DFT results

zinc-blende InP (F-43m) (+5.4% shear strain between [001] and [110]) was studied in TM, where its E(ε) − E(0) equals 9.381 meV per atom and its τ equals 2.106 GPa. chalcopyrite BeSiN2 (external pressure of 7.5 GPa) was studied in PBEsol (remark: without LO-TO splitting), where its highest phonon wavenumber at q = 0 (without LO–TO splitting) equals 909 cm⁻¹. Within r²SCAN, tetragonal NiCuSn4 (P4/mmm) is found to have a length of lattice vector a of 4.463 Å, a lattice constant c of 6.357 Å, a ρ_calc of 7.830 g/cc, an average nearest-neighbor distance of 2.726 Å, a shortest center-to-vertex distance in the Cu coordination polyhedron of 2.761 Å and a longest Cu bond length in the first coordination shell of 2.761 Å. Within LAK, orthorhombic BaAuInGa2 (Imm2) is found to have a D(E) averaged from about 0.2 eV below to about 0.2 eV above EF of 0.370 states/eV per atom.